Simulation summary

CoFeP2 [#11] by r2SCAN -> avg. Im ε_inter for λ from 800 to 2500 nm 15
Ca2Zn4GaSi3 [P-4m2] by r2SCAN -> avg. Im ε_inter for λ from 800 to 2500 nm 14
CoRhY2 [#123] by r2SCAN -> avg. Im ε_inter for λ from 800 to 2500 nm 30
Al3PdSi2Zr3 [#189] by r2SCAN -> avg. Im ε_inter for λ from 800 to 2500 nm 32
Ir2HfAl [I4/mmm] by r2SCAN -> avg. Im ε_inter for λ from 800 to 2500 nm 5.9
Ge2Ni2ScSi [#139] by r2SCAN -> avg. Im ε_inter for λ from 800 to 2500 nm 30
Hf3Ir4Mg [#166] by r2SCAN -> avg. Im ε_inter for λ from 800 to 2500 nm 21
TiVC [I-42d] by r2SCAN -> avg. Im ε_inter for λ from 800 to 2500 nm 32
CuIr4La2Si3 [#115] by r2SCAN -> avg. Im ε_inter for λ from 800 to 2500 nm 30
Cu2Ni4Sc [#139] by r2SCAN -> avg. Im ε_inter for λ from 800 to 2500 nm 53
TaPd8Zn2 [C2/m] by r2SCAN -> avg. Im ε_inter for λ from 800 to 2500 nm 45
B4Ir4Tb [#86] by r2SCAN -> avg. Im ε_inter for λ from 800 to 2500 nm 25
PtSn4-type IrSn4 by r2SCAN -> avg. Im ε_inter for λ from 800 to 2500 nm 37
TiHg [P4/mmm] by r2SCAN -> avg. Im ε_inter for λ from 800 to 2500 nm 20
SiTi2Zn5 [#55] by r2SCAN -> avg. Im ε_inter for λ from 800 to 2500 nm 30
Ir9NbZr2 [#123] by r2SCAN -> avg. Im ε_inter for λ from 800 to 2500 nm 34
GeLaSb [#63] by r2SCAN+rVV10 -> avg. Im ε_inter for λ from 800 to 2500 nm 24
RhAl6Si2 [P-62m] by r2SCAN -> avg. Im ε_inter for λ from 800 to 2500 nm 33
GaIr5 [#65] by r2SCAN -> avg. Im ε_inter for λ from 800 to 2500 nm 68
AuPd2Ti [#123] by r2SCAN -> avg. Im ε_inter for λ from 800 to 2500 nm 21
Rh3Ta2 [#43] by r2SCAN -> avg. Im ε_inter for λ from 800 to 2500 nm 53
Ga3SiY2 [#25] by r2SCAN -> avg. Im ε_inter for λ from 800 to 2500 nm 12
Ti3C2P [P63/mmc] by r2SCAN -> avg. Im ε_inter for λ from 800 to 2500 nm 19
MoV2Zn [#123] by r2SCAN -> avg. Im ε_inter for λ from 800 to 2500 nm 46
As2Sb2Ti3Zr [#156] by r2SCAN -> avg. Im ε_inter for λ from 800 to 2500 nm 33
Ba2CuGa5 [#63] by r2SCAN -> avg. Im ε_inter for λ from 800 to 2500 nm 24
Ag3AlLa [#107] by r2SCAN -> avg. Im ε_inter for λ from 800 to 2500 nm 42
Ga3IrNi2Ti3 [#189] by r2SCAN -> avg. Im ε_inter for λ from 800 to 2500 nm 24
Al8GaRh2 [#12] by r2SCAN -> avg. Im ε_inter for λ from 800 to 2500 nm 36
PtCu2Au3 [C2/m] by r2SCAN -> avg. Im ε_inter for λ from 800 to 2500 nm 36
Rh6ZnGa5 [Cmmm] by r2SCAN -> avg. Im ε_inter for λ from 800 to 2500 nm 17
Ga11Hf3ZnZr [#99] by r2SCAN -> avg. Im ε_inter for λ from 800 to 2500 nm 28